Computed values

wolframite-type MgMoO4 [P2/c] was studied in TPSS, where its mean electron mass equals 1.88 m_e. ordered Cs0.5Rb0.5HCl2 [I422] was studied in HSE, where its mean electron mass equals 0.43 m_e. C26H20N2O4Se4 [C2/c] was studied in rev-vdW-DF2, where its mean electron mass equals 2.38 m_e. Within HSE, MgGeN2 [Cm] is found to have a mean electron mass of 0.24 m_e. Within GGA-PBEsol, Al4In2As5P [P3m1] is found to have a mean electron mass of 0.09 m_e. ordered Sn2Ge2H3Cl5 [P-1] was studied in vdW-DF-C09, where its mean electron mass equals 1.27 m_e. Zn4PbS5 [I-4m2] was studied in AM05, where its mean electron mass equals 0.79 m_e. Within r²SCAN, TlIrNbLi [F-43m] (same cell size and shape as LiNbIrAl) is found to have a mean electron mass of 0.36 m_e. Al3Ga3S6TeSe2 [Cm] (+1% biaxial strain in the (001) plane) was studied in TASK, where its mean electron mass equals 0.45 m_e. CSe2 [Pbcn] was studied in r²SCAN (remark: doubtful), where its mean electron mass equals 1.35 m_e. ordered Ga0.5Al0.5Sb [R3m] was studied in revTPSS, where its mean electron mass equals 0.05 m_e. MgCd5S3Te3 [Cm] was studied in r²SCAN, where its mean electron mass equals 0.14 m_e.